According to ωB97X-D3(BJ), gaseous SiHFBrI⁻ (doublet, anion of: bromofluoroiodosilane) has an integrated spin density on the H atom (Hirshfeld partitioning) of 0.04, an integrated spin density on the F atom (Hirshfeld partitioning) of 0.03, an integrated spin density on the Br atom (Hirshfeld partitioning) of 0.18 and an integrated spin density on the I atom (Hirshfeld partitioning) of 0.24.